DFT (PBEsol) gives a neutral vacancy on the Cl sublattice (V_Cl) (2-fold site) in a sheet of Cl3LiZn (calculated in a cell of 40 atoms) an ionization energy of 5.77 eV.
HISS gives the (001) Ge2NaO6Sc surface (C2/c) (8.0 Å thick) an ionization energy of 7.50 eV.